DFT results

Formula & Symmetry & experiment & Method & Remark & Enthalpy of formation [eV/atom] \\
\hline
Rb2LiLuCl6 & R-3m & - & WC & - & -2.24 \\
GaSc$_2$YN$_4$ & R3m & - & DFT-PBE & - & -1.33 \\
AlB2-type TiB2 & P6/mmm & formation enthalpy -305 kJ/mol, or -1.05 eV/atom (hexagonal) & SevenNet-l3i5 (machine-learned potential) & - & -1.08 \\
W$_2$S$_3$Se & P3m1 & - & PET-OMat-S (machine-learned potential) & doubtful: it includes the strain energy of another functional's geometry & -0.74 \\
ReMoSe$_4$ & P$\bar{6}$m2 & - & DFT-r2SCAN & doubtful: it includes the strain energy of another functional's geometry & -0.41 \\
Sb2STe2 & P3m1 & - & PET-MAD-S 1.6+D3(BJ) (machine-learned potential) & - & -0.19 \\
ZrHfCo$_4$Si$_4$ & C2/m & - & optB86b-vdW & doubtful: it includes the strain energy of another functional's geometry & -0.79 \\
ilmenite-type MnGeO$_3$ & - & - & DFT (LDA) & doubtful: it includes the strain energy of another functional's geometry & -1.75 \\